Calculated properties

We ran SevenNet-l3i5 (machine-learned potential) on VHfCSi in R3m, rhombohedral and found that its c44 is 87.40 GPa, its Poisson's ratio (Hill) is 0.334, its longitudinal wave speed c_L in a polycrystal is 5.993 km/s, its transverse acoustic velocity v_T in polycrystalline form is 2.990 km/s and its elastic-constant Debye temperature T_D is 419.8 K.
We ran vdW-DF2 on InSc3 in Pm-3m, cubic and found that its c44 is 33.64 GPa, its Poisson's ratio (Hill) is 0.288, its longitudinal wave speed c_L in a polycrystal is 4.724 km/s, its transverse acoustic velocity v_T in polycrystalline form is 2.577 km/s and its elastic-constant Debye temperature T_D is 296.7 K. As measured, InSc3 (P63/mmc) has a Debye temperature of 343 K (from elastic constants, sound velocity).
When MnPt6Ni in P4/mmm is calculated with PBEsol, the c44 is 124.3 GPa, the Poisson's ratio (Hill) is 0.324, the longitudinal wave speed c_L in a polycrystal is 4.583 km/s, the transverse acoustic velocity v_T in polycrystalline form is 2.338 km/s and the elastic-constant Debye temperature T_D is 321.8 K.
When Ru2TaTiSi4 in P4mm, tetragonal is calculated with PET-OMat-S (machine-learned potential), the c44 is 88.86 GPa, the Poisson's ratio (Hill) is 0.239, the longitudinal wave speed c_L in a polycrystal is 5.750 km/s, the transverse acoustic velocity v_T in polycrystalline form is 3.369 km/s and the elastic-constant Debye temperature T_D is 451.6 K.
When TiZr3S6Se2 in R-3m is calculated with vdW-DF2, the c44 is 25.83 GPa, the Poisson's ratio (Hill) is 0.246, the longitudinal wave speed c_L in a polycrystal is 4.497 km/s, the transverse acoustic velocity v_T in polycrystalline form is 2.609 km/s and the elastic-constant Debye temperature T_D is 294.2 K.
We ran PBEsol on AlNiBa2 in R3m, rhombohedral and found that its c44 is 2.84 GPa.
When Sc4CoAu2Ga in R-3m is calculated with MACE-MPA-0 (machine-learned potential), the c44 is 27.84 GPa, the Poisson's ratio (Hill) is 0.335, the longitudinal wave speed c_L in a polycrystal is 4.007 km/s, the transverse acoustic velocity v_T in polycrystalline form is 1.996 km/s and the elastic-constant Debye temperature T_D is 252.1 K.
We ran EAM (force field) on PdCoFe2 in P-6m2, hexagonal and found that its c44 is 42.81 GPa, its Poisson's ratio (Hill) is 0.363, its longitudinal wave speed c_L in a polycrystal is 4.875 km/s, its transverse acoustic velocity v_T in polycrystalline form is 2.259 km/s and its elastic-constant Debye temperature T_D is 327.2 K.
When ZrCdN2 in I4_1/amd, tetragonal is calculated with PET-OMat-S (machine-learned potential), the c44 is 90.09 GPa, the Poisson's ratio (Hill) is 0.304, the longitudinal wave speed c_L in a polycrystal is 6.093 km/s, the transverse acoustic velocity v_T in polycrystalline form is 3.235 km/s and the elastic-constant Debye temperature T_D is 456.0 K.
When ordered GaSb0.25As0.75 in P6_3mc, hexagonal is calculated with PET-OMat-S (machine-learned potential), the c44 is 28.44 GPa, the Poisson's ratio (Hill) is 0.230, the Vickers hardness (empirical model) is 5.108 GPa, the longitudinal wave speed c_L in a polycrystal is 4.337 km/s, the transverse acoustic velocity v_T in polycrystalline form is 2.569 km/s and the elastic-constant Debye temperature T_D is 288.4 K.
We ran PET-OMat-S (machine-learned potential) on ordered Cd0.5Hg0.5Se in P-4m2, tetragonal and found that its c44 is 21.71 GPa, its Poisson's ratio (Hill) is 0.345, its longitudinal wave speed c_L in a polycrystal is 3.109 km/s, its transverse acoustic velocity v_T in polycrystalline form is 1.514 km/s and its elastic-constant Debye temperature T_D is 162.3 K.
We ran PET-OMat-S (machine-learned potential) on FeGaZn3O6 in R3m, rhombohedral and found that its c44 is 48.17 GPa, its Poisson's ratio (Hill) is 0.356, its longitudinal wave speed c_L in a polycrystal is 6.253 km/s, its transverse acoustic velocity v_T in polycrystalline form is 2.953 km/s and its elastic-constant Debye temperature T_D is 435.0 K.
We ran PET-OMat-S (machine-learned potential) on MnIr4CuAl2 in P4/mmm and found that its c44 is 138.0 GPa, its highest Γ-point phonon frequency of the simulation cell is 349.5 1/cm, its Poisson's ratio (Hill) is 0.306, its longitudinal wave speed c_L in a polycrystal is 4.994 km/s, its transverse acoustic velocity v_T in polycrystalline form is 2.642 km/s and its elastic-constant Debye temperature T_D is 368.4 K.
We ran PET-OMat-S (machine-learned potential) on PtZr2SiGe in I4/m, tetragonal and found that its c44 is 101.7 GPa, its Poisson's ratio (Hill) is 0.285, its longitudinal wave speed c_L in a polycrystal is 5.244 km/s, its transverse acoustic velocity v_T in polycrystalline form is 2.876 km/s and its elastic-constant Debye temperature T_D is 367.7 K.
We ran MACE-MPA-0 (machine-learned potential) on AgMn2 in I4/mmm, tetragonal (remark: not the ground state) and found that its c44 is 66.18 GPa, its Poisson's ratio (Hill) is 0.313, its longitudinal wave speed c_L in a polycrystal is 3.899 km/s, its transverse acoustic velocity v_T in polycrystalline form is 2.034 km/s and its elastic-constant Debye temperature T_D is 276.5 K.
When Li4MnTe4 in I-42m is calculated with PBEsol, the c44 is 0.05 GPa and the maximum spin magnetic moment on a single atom is 3.153 μ_B.
We ran PET-MAD-S 1.6 (machine-learned potential) on Ti2Ga2Y2N in I4/mmm, tetragonal and found that its c44 is 13.68 GPa, its Poisson's ratio (Hill) is 0.390, its longitudinal wave speed c_L in a polycrystal is 4.112 km/s, its transverse acoustic velocity v_T in polycrystalline form is 1.749 km/s and its elastic-constant Debye temperature T_D is 208.3 K.
We ran PET-OMat-S (machine-learned potential) on GaNiPt2 in P4/mmm, tetragonal and found that its c44 is 79.50 GPa, its Poisson's ratio (Hill) is 0.338, its longitudinal wave speed c_L in a polycrystal is 4.359 km/s, its transverse acoustic velocity v_T in polycrystalline form is 2.157 km/s and its elastic-constant Debye temperature T_D is 298.5 K.
We ran PET-OMat-S (machine-learned potential) on Sr4CdS5 in I4/mmm and found that its c44 is 24.05 GPa, its Poisson's ratio (Hill) is 0.247, its longitudinal wave speed c_L in a polycrystal is 4.807 km/s, its transverse acoustic velocity v_T in polycrystalline form is 2.787 km/s and its elastic-constant Debye temperature T_D is 308.4 K.
When MoVSiC3 in P3m1, trigonal is calculated with PET-OMat-S (machine-learned potential), the c44 is 34.20 GPa, the Poisson's ratio (Hill) is 0.372, the longitudinal wave speed c_L in a polycrystal is 7.409 km/s, the transverse acoustic velocity v_T in polycrystalline form is 3.348 km/s and the elastic-constant Debye temperature T_D is 496.5 K.
We ran PET-OMat-S (machine-learned potential) on AlAgCo in P3m1, trigonal and found that its c44 is 37.76 GPa, its Poisson's ratio (Hill) is 0.338, its longitudinal wave speed c_L in a polycrystal is 4.775 km/s, its transverse acoustic velocity v_T in polycrystalline form is 2.361 km/s and its elastic-constant Debye temperature T_D is 321.3 K.
When Ru3MnNb2 in P4/mmm, tetragonal is calculated with PET-OMat-S (machine-learned potential) (remark: not the ground state), the c44 is 77.26 GPa, the Poisson's ratio (Hill) is 0.334, the longitudinal wave speed c_L in a polycrystal is 5.596 km/s, the transverse acoustic velocity v_T in polycrystalline form is 2.793 km/s and the elastic-constant Debye temperature T_D is 374.5 K.
We ran PBEsol on W3Ge4 in I4/mmm, tetragonal and found that its c44 is 184.6 GPa, its Poisson's ratio (Hill) is 0.207, its longitudinal wave speed c_L in a polycrystal is 5.546 km/s, its transverse acoustic velocity v_T in polycrystalline form is 3.370 km/s and its elastic-constant Debye temperature T_D is 449.9 K.
When PdNiSi in P4/nmm, tetragonal is calculated with SevenNet-0 (machine-learned potential), the c44 is 24.25 GPa, the Poisson's ratio (Hill) is 0.416, the longitudinal wave speed c_L in a polycrystal is 5.325 km/s, the transverse acoustic velocity v_T in polycrystalline form is 2.023 km/s and the elastic-constant Debye temperature T_D is 290.7 K.